Crystal, Symmetry, System, Method, Remark, Result
monoclinic HfO2, P21/c, "Al_Hf-Ta_Hf, ground-state structure at each charge state q", r2SCAN, not checked against measurements, "lowest eigenvalue of the elastic dipole tensor in charge state 0 (positive for lattice expansion) -19.0 eV; intermediate principal elastic dipole component, charge 0 (sign convention: positive = expansive) -10.8 eV; elastic dipole tensor, max. principal value (q = 0, > 0 for expansion) -5.2 eV"
GaN, -, "Ge_Ga-Li_Ga, ground-state structure at each charge state q", HSEsol, not checked against measurements, "lowest eigenvalue of the elastic dipole tensor in charge state 0 (positive for lattice expansion) -1.3 eV; intermediate principal elastic dipole component, charge 0 (sign convention: positive = expansive) 2.2 eV; elastic dipole tensor, max. principal value (q = 0, > 0 for expansion) 2.4 eV"
ZnO, -, "Ir_Zn, ground-state structure at each charge state q", r2SCAN, not checked against measurements, "minimum principal component of the elastic dipole tensor, charge state +2, Fermi level at the valence band maximum (positive for expansion) 7.3 eV; intermediate principal value of the elastic dipole tensor (positive = expansive) for charge state +2, Fermi level at the VBM 10.2 eV; highest principal component of the elastic dipole tensor, P_max (charge state +2, Fermi level at the valence band maximum, positive for expansion of the host) 15.9 eV"
low quartz (SiO2), -, "Sn_Si-F_i, ground-state structure at each charge state q", r2SCAN, the supercell may bias an open shell's anisotropy; not checked against measurements, "lowest eigenvalue of the elastic dipole tensor in charge state 0 (positive for lattice expansion) 3.5 eV; intermediate principal elastic dipole component, charge 0 (sign convention: positive = expansive) 6.1 eV; elastic dipole tensor, max. principal value (q = 0, > 0 for expansion) 11.3 eV"